Computed values

Within HSE12s, TaCuAl6 (No. 123) is found to have a DOS within ~0.4 eV of E_F of 0.426 states/eV per atom. Within DFT (PBEsol), a free-standing 2D crystal of MoSeTe is found to have a conduction band minimum below the vacuum level of 3.68 eV.